Computed values

formula & space group & method & electron effective mass [m_e] \\
\hline
Na₅Al(PO₄)₂F₂ & #147 & r²SCAN & 0.53 \\